Simulation summary

We ran r2SCANh on Y8MnSc18N27 (C2/m) and found that its mass per unit volume is 4.90 g/cm³ and its energy above the convex hull of competing phases is 65 meV per atom.